First-principles data

Calculations on an isolated sheet of GeBiInTe4 (uniaxial Δa/a_0 = -1.2%, with a the shortest lattice vector) with HSE06 (remark: doubtful: the cells may differ in a second way, such as a distortion that only some of them made, so their differences needn't come from the stated change) yield an ionization energy of 5.5 eV. Calculations on HgCdS2 in P3m1, No. 156 (-3.6% (10-10) biaxial strain) with PBEsol yield a lattice constant c of 6.507 Å, a density of 6.423 g/cm³, a mean distance to the nearest neighbour of 2.510 Å, a shortest distance from S to its first shell of neighbours of 2.505 Å, a longest distance from S to its first shell of neighbours of 2.534 Å and a strain normal to the (10-10) plane of 4.209 %.